DFT results

Tc$_2$Ca$_3$O$_7$ (No. 36) by HSE06 -> Young's modulus calculated with HSE06 199 GPa, shear modulus μ 76.5 GPa, HSE06 bulk modulus 166 GPa, Poisson's ratio ν (polycrystalline) 0.300